Computed values

According to r²SCAN, Ta2Al5Ge5 [#63] has a Bader volume averaged over Ta sites of 16.4 Å³, a Bader volume averaged over Al sites of 10.4 Å³ and a Bader volume averaged over Ge sites of 25.4 Å³.
At the r²SCAN level, LaYIr2Ga2 [#164] shows a DOS at EF of 0.56 per eV per atom.
At the r²SCAN level, B2 silver fluoride shows a Bader volume averaged over Ag sites of 15.4 Å³ and a Bader volume averaged over F sites of 10.9 Å³.
According to r²SCAN, Sc2GeP [Cmcm] has a stiffness matrix element C11 of 177 GPa, a stiffness matrix element C12 of 48.4 GPa, a stiffness matrix element C13 of 75.3 GPa, a stiffness matrix element C22 of 201 GPa, a stiffness matrix element C23 of 32.6 GPa and a stiffness matrix element C33 of 183 GPa.
According to r²SCAN, SrLaTcN4 [#11] has a Sr-site Vzz of -5.75 ×10²¹ V/m², a (Vxx − Vyy)/Vzz at the Sr site of 0.17, an absolute value of the nuclear quadrupole coupling constant of strontium of 42.4 MHz, a position of the highest-frequency peak in the strontium NQR spectrum of 7.05 MHz, a La-site Vzz of -12.8 ×10²¹ V/m² and a (Vxx − Vyy)/Vzz at the La site of 0.99.
At the r²SCAN level, CaMg2S3 [#164] shows a shortest Mg–S distance of 2.63 Å and a shortest Ca–S distance of 2.79 Å.
At the r²SCAN level, Ca2ZnGa3 [#69] shows an abs. cross section per particle volume (small sphere in water, 400–700 nm) of 25 μm²/μm³ and an abs. cross section per particle volume (small sphere in water, 700–1350 nm) of 3.6 μm²/μm³.
At the r²SCAN level, RbIrIO6 [#149] shows a m(Ir) of 0.44 Bohr magnetons.